Compound; Space group; System; Method; Remark; Surface energy [J/m²]
NiCuZnAl; P4mm; (110) surface, 6.1 Å film; HSE06; doubtful: it includes the strain energy of another functional's geometry; 1.44
TaMo₃C₂N₂; No. 187; (112̄0) facet, 5.8 Å film; PET-OMAD-S (machine-learned potential); -; 2.78
SrTe; No. 194; (101̄0) facet, 4.0 Å film; HSE06; -; 0.40
NiSe; P63/m; (0001) surface, 3.7 Å film; r²SCAN; -; 0.39
Ti₅Pd; No. 65; (1 0 0) facet, 8.7 Å film; PET-OMAD-S (machine-learned potential); -; 1.80
Ni₄CuAl₅; No. 123; (1 0 1) facet, 8.5 Å film; MACE-MPA-0 (machine-learned potential); -; 2.10
La5CoAu2; Pbam; (100) surface, 9.0 Å film; PBEsol; -; 0.74
C14 Laves phase CaCd₂; -; (101̄0) facet, 5.1 Å film; HSE06; doubtful: it includes the strain energy of another functional's geometry; 0.68